Computed values

At the LDA level, AuCu3-type YIn3 [Pm-3m] shows a G_VRH of 32.71 GPa, an isotropic Young's modulus in the Voigt–Reuss–Hill (VRH) scheme of 84.73 GPa, an elastic stiffness constant C11 of 109.7 GPa, an elastic stiffness constant C12 of 48.67 GPa, an elastic stiffness constant C44 of 34.26 GPa and a polycrystalline Poisson's ratio ν (Hill average) of 0.295.